[DFT-HSE06] ordinary Si-Si bond near the interface between SiO₂ and Si(110) (model 2), depth 1.9 Å in Si (interface 2), 1 O + 3 Si coordination (remark: one site in one model): shortest distance across the site, Si-Si (charge state 0) = 2.33 Å